slab model of the tetragonal Hf0.5Zr0.5O2 (001) surface (P42/nmc, free-standing, 12 cation layers), indices in the a, b, c = 3.6, 3.6, 5.2 Å setting, Hf/Zr alternating plane by plane, adsorbate-free
functional: r2SCAN+rVV10
remark: not checked against measurements; the k-mesh can miss a band edge
IP (average of both sides): 7.62 eV
E_vac − E_CBM averaged over both faces: 3.56 eV
computed VBM–CBM gap (counting any surface states): 4.06 eV

a free-standing (112) film of 7 cation layers cut from tetragonal (P42/nmc) ZrO2, indexed on a 3.6 × 3.6 × 5.2 Å cell, bare
functional: one-shot HSE06 on r2SCAN+rVV10 orbitals and geometries
remark: not checked against measurements; the k-mesh can miss a band edge
IP (average of both sides): 7.03 eV
E_vac − E_CBM averaged over both faces: 2.13 eV
computed VBM–CBM gap (counting any surface states): 4.90 eV

unsupported 8-cation-layer HfO2 (101) slab cleaved from the monoclinic P21/c phase, double-sided H2O adsorption, 2 per side per 41 Å² cell
functional: one-shot HSE06 on r2SCAN+rVV10 orbitals and geometries
remark: this method missed its lab check; sensitive to the arrangement of H; the k-mesh can miss a band edge
ionization energy (IE) from the bulk VBM to the mean vacuum level of the two faces: 7.84 eV

a free-standing (001) film of 3 cation layers cut from α-PbO2-type (Pbcn) TiO2, indexed on a 4.5 × 5.5 × 4.9 Å cell, bare
functional: HSE06 on r2SCAN+rVV10 geometries
remark: not checked against measurements; the k-mesh can miss a band edge
IP (average of both sides): 7.68 eV
E_vac − E_CBM averaged over both faces: 3.98 eV
computed VBM–CBM gap (counting any surface states): 3.70 eV

6-cation-layer free-standing (0001) slab of hexagonal wurtzite ZnO (P63mc), adsorption of NH2⁻ at the positive polar face and H⁺ at the opposite face, each at an areal density of 2 per 36 Å², 2×2 cell
functional: r2SCAN+rVV10
remark: the same calculation in HSE06 missed its lab check; sensitive to the arrangement of H; the k-mesh can miss a band edge
bulk-referenced ionization potential of the positively polarized surface: 4.65 eV
bulk-based ionization potential (IP) of the negative polar face: 4.85 eV